Q: What does ωB97M(2)//PBE0-D3(BJ) give for the gas-phase reaction MoCp(CO)2(NO) → MoCp(CO)(NO) + CO (remark: the same calculation in ωB97M-V missed its lab check; a ground state's spin is unsure)?
A: The reaction enthalpy at 298 K is 211.4 kJ/mol.

Q: What does PBE0-D3(BJ) on r²SCAN+rVV10 geometries give for the reaction Si-Si + NH3 → Si-NH2 + H-Si of one molecule with one Si-Si bond in hydrogenated amorphous silicon, with 10% H (modelled as H12Si108) (at one 2.48 Å bond picked for a low transition state, with the attacked Si bonded to 1 H and 3 Si, and the leaving Si to 4 Si at angles of 101°, 118° and 126° to the bond) (remark: not checked against measurements; a learned potential made the glass; other bonds change too; some cells of the glass have a lower form)?
A: The insertion energy of the intact molecule from the gas phase to a site beside the bond in the empty glass is -1.35 eV.